Computed values

DFT-r2SCAN predicts that EuLa₂S₄ in #122 has a quadrupole coupling size (Eu) of 142 MHz, a highest NQR line (Eu) of 42.5 MHz, a field gradient Vzz (S) of -1.32 ×10²¹ V/m², a field gradient's asymmetry (S) of 0.94, a quadrupole coupling size (S) of 2.22 MHz and a highest NQR line (S) of 1.26 MHz.